Simulation summary

Cu4ZrSe4 (space group I-42m, No. 121) by DFT-r2SCAN => bulk elastic modulus 67 GPa